DFT results

[r2SCAN on HSE06 geometries] AsGa, Sn_Ga–As_Ga, charge 0, spin 1/2, about Cs symmetry, nucleus: As with 3 Ga at 2.44 to 2.45 Å and 1 As at 2.51 Å, 2.51 Å from the atom with the most spin: quadrupole coupling eQVzz/h of ⁷⁵As = 50.7 MHz, net spin on the atom (in its Voronoi cell) = 0.100 electrons